First-principles data

Formula	Space group	System	Method	Result
scandium indium sulfide (Sc2InS)	R3m	(11-20) face, 5.3 Å thin film	DFT-HSE06	computed Eg 0.00 eV
La4In2O	I4/mmm	-	HISS	volume per atom 30.4 Å³/atom